Calculated properties

When a 3-atom Zn cluster on bare β-Mo2N(001) (lowest form found, unreacted with the surface) is calculated with PBEsol (remark: the same calculation in r2SCAN+rVV10 missed its lab check), the Eb = [n E_adatom/slab − E_cluster/slab − (n − 1) E_slab]/n is -0.04 eV, the E_detach (one atom to an isolated adatom) is 0.40 eV, the excess energy per atom relative to the bulk metal is -0.16 eV and the E_bind per atom, free-atom reference (positive = stable) is 1.74 eV.

We ran rev-vdW-DF2 on a supported Zn_2 cluster on bare GaN(101̄0) (lowest form found, unreacted with the surface) (remark: the same calculation in r2SCAN+rVV10 missed its lab check) and found that its Eb = [n E_adatom/slab − E_cluster/slab − (n − 1) E_slab]/n is -0.03 eV, its E_detach (one atom to an isolated adatom) is -0.06 eV, its excess energy per atom relative to the bulk metal is 0.29 eV and its E_bind per atom, free-atom reference (positive = stable) is 0.81 eV.

We ran r2SCAN+rVV10 on a 6-atom Fe cluster on monolayer MoTe2 (lowest form found, unreacted with the surface) (remark: this method missed its lab check; an atom lies within the surface; includes the cost of raising sunken adatoms to the surface; a larger cell may hold a lower, longer shape) and found that its Eb = [n E_adatom/slab − E_cluster/slab − (n − 1) E_slab]/n is -0.61 eV and its E_detach (one atom to an isolated adatom) is 0.13 eV.

We ran r2SCAN+rVV10 on a 4-atom Zn cluster on Al(111) (lowest form found, unreacted with the surface) (remark: this method missed its lab check) and found that its Eb = [n E_adatom/slab − E_cluster/slab − (n − 1) E_slab]/n is 0.36 eV, its E_detach (one atom to an isolated adatom) is 0.55 eV, its excess energy per atom relative to the bulk metal is 0.37 eV, its E_bind per atom, free-atom reference (positive = stable) is 1.31 eV and its splitting energy into 2-atom + 2-atom adsorbed clusters is 0.74 eV.

When a 5-atom Au cluster on TiN(111), with a full layer of F in the places of the next N (lowest form found, unreacted with the surface) is calculated with RPBE (remark: the same calculation in r2SCAN+rVV10 missed its lab check; the intact adatom is only metastable; a larger cell may hold a lower, longer shape; the program warned about an electronic state; a cluster changed between flat and heaped in this method; the heaped form may be barely stable, or a saddle; an idealized termination), the Eb = [n E_adatom/slab − E_cluster/slab − (n − 1) E_slab]/n is 1.40 eV.

We ran r2SCAN+rVV10 on a 3-atom Au cluster on α-cristobalite SiO2(101) with 2.4 OSiMe3 and 2.4 OH per nm² (lowest form found, unreacted with the surface) (remark: this method missed its lab check; may include a change of the surface itself; an atom lies within the surface) and found that its Eb = [n E_adatom/slab − E_cluster/slab − (n − 1) E_slab]/n is 1.24 eV, its E_detach (one atom to an isolated adatom) is 0.83 eV, its excess energy per atom relative to the bulk metal is 1.89 eV and its E_bind per atom, free-atom reference (positive = stable) is 1.93 eV.

When a 2-atom Zn cluster on bare Si(100), with buckled dimers (p(2×2)) (lowest form found, unreacted with the surface) is calculated with PBEsol (remark: the same calculation in r2SCAN+rVV10 missed its lab check), the Eb = [n E_adatom/slab − E_cluster/slab − (n − 1) E_slab]/n is 0.08 eV, the E_detach (one atom to an isolated adatom) is 0.17 eV, the excess energy per atom relative to the bulk metal is 0.11 eV and the E_bind per atom, free-atom reference (positive = stable) is 1.47 eV.

When Fe_4 cluster adsorbed on Ag(111) (lowest form found, unreacted with the surface) is calculated with r2SCAN+rVV10 (remark: this method missed its lab check), the Eb = [n E_adatom/slab − E_cluster/slab − (n − 1) E_slab]/n is 0.76 eV, the E_detach (one atom to an isolated adatom) is 1.12 eV, the excess energy per atom relative to the bulk metal is 1.70 eV, the E_bind per atom, free-atom reference (positive = stable) is 3.19 eV and the splitting energy into 2-atom + 2-atom adsorbed clusters is 2.16 eV.

We ran HSE06+D3(BJ)//r2SCAN+rVV10 on Mg_2 supported on hydroxylated α-Al₂O₃ (0001) with 15.3 bridging OH/nm² (lowest form found, unreacted with the surface) (remark: the same calculation in r2SCAN+rVV10 missed its lab check; the flat form isn't level) and found that its Eb = [n E_adatom/slab − E_cluster/slab − (n − 1) E_slab]/n is -0.02 eV, its E_detach (one atom to an isolated adatom) is -0.03 eV and its E_bind per atom, free-atom reference (positive = stable) is 0.57 eV.

When Nb_2 on hydroxylated m-HfO₂(1̄11) (2.3 terminal and 2.3 bridging OH groups per nm²) (lowest form found, unreacted with the surface) is calculated with r2SCAN+rVV10 (remark: this method missed its lab check; rests on an intact structure that is metastable against reacting with the surface), the Eb = [n E_adatom/slab − E_cluster/slab − (n − 1) E_slab]/n is 0.98 eV, the E_detach (one atom to an isolated adatom) is 1.96 eV, the excess energy per atom relative to the bulk metal is 2.99 eV and the E_bind per atom, free-atom reference (positive = stable) is 3.77 eV.

When a 3-atom Bi cluster on bare β-Si3N4(0001) (lowest form found, unreacted with the surface) is calculated with rev-vdW-DF2 (remark: the same calculation in r2SCAN+rVV10 missed its lab check; the surface is metastable, as it has a lower form), the Eb = [n E_adatom/slab − E_cluster/slab − (n − 1) E_slab]/n is 0.71 eV, the E_detach (one atom to an isolated adatom) is 0.99 eV and the E_bind per atom, free-atom reference (positive = stable) is 3.75 eV.

When a supported 6-atom Mn cluster on adsorbate-free C54-TiSi₂(001) (lowest form found, unreacted with the surface) is calculated with RPBE (remark: the same calculation in r2SCAN+rVV10 missed its lab check; rests on an intact structure that is metastable against reacting with the surface; the thin slab distorts; the surface is metastable, as it has a lower form), the Eb = [n E_adatom/slab − E_cluster/slab − (n − 1) E_slab]/n is 0.56 eV, the E_detach (one atom to an isolated adatom) is 0.76 eV, the E_bind per atom, free-atom reference (positive = stable) is 2.72 eV, the splitting energy into 4-atom + 2-atom adsorbed clusters is 0.60 eV and the splitting energy into 3-atom + 3-atom adsorbed clusters is 0.09 eV.

When a 4-atom Sn cluster on Ru(0001), with a full layer of H in fcc hollows (lowest form found, unreacted with the surface) is calculated with r2SCAN+rVV10 (remark: this method missed its lab check; includes the adatoms' reaction with the surface's H), the Eb = [n E_adatom/slab − E_cluster/slab − (n − 1) E_slab]/n is 0.06 eV and the E_detach (one atom to an isolated adatom) is 0.12 eV.

When a supported Sn_6 cluster on bare TiC(100) (lowest form found, unreacted with the surface) is calculated with RPBE (remark: the same calculation in r2SCAN+rVV10 missed its lab check; a larger cell may hold a lower, longer shape), the Eb = [n E_adatom/slab − E_cluster/slab − (n − 1) E_slab]/n is 0.85 eV, the E_detach (one atom to an isolated adatom) is 0.76 eV, the E_bind per atom, free-atom reference (positive = stable) is 3.00 eV, the splitting energy into 4-atom + 2-atom adsorbed clusters is 0.34 eV and the splitting energy into 3-atom + 3-atom adsorbed clusters is 0.47 eV.

When a 6-atom Sb cluster on bare cubic TaN(100), distorted (lowest form found, unreacted with the surface) is calculated with RPBE (remark: the same calculation in r2SCAN+rVV10 missed its lab check; a cluster reacted with the surface in this method; a soft, vacancy-free slab, unlike the real crystal), the Eb = [n E_adatom/slab − E_cluster/slab − (n − 1) E_slab]/n is 0.49 eV.

We ran r2SCAN+rVV10 on Re ad-cluster of 3 atoms on a freestanding MoS₂ sheet one layer thick, lacking one in 16 of its top S atoms (lowest form found, unreacted with the surface) (remark: this method missed its lab check; each separated part has a vacancy of its own; rests on an intact structure that is metastable against reacting with the surface; the flat form isn't level) and found that its Eb = [n E_adatom/slab − E_cluster/slab − (n − 1) E_slab]/n is 0.00 eV and its E_detach (one atom to an isolated adatom) is 0.27 eV.